Calculated properties

[the RPA on a second structure type (on r2SCAN's orbitals)] IrGe2 (Fm-3m): relative energy ΔE of the rutile-type structure (RPA) = 72 meV/atom, absolute value of the energy difference ΔE with respect to the rutile-type polymorph in the random-phase approximation = 72 meV/atom
[the RPA on a second structure type (on r2SCAN's orbitals)] δ-YH2: relative energy ΔE of the rutile-type structure (RPA) = 297 meV/atom, absolute value of the energy difference ΔE with respect to the rutile-type polymorph in the random-phase approximation = 297 meV/atom
[the RPA on a second structure type (on r2SCAN's orbitals)] fluorite-type NbH2 (Fm-3m, No. 225): relative energy ΔE of the rutile-type structure (RPA) = 247 meV/atom, absolute value of the energy difference ΔE with respect to the rutile-type polymorph in the random-phase approximation = 247 meV/atom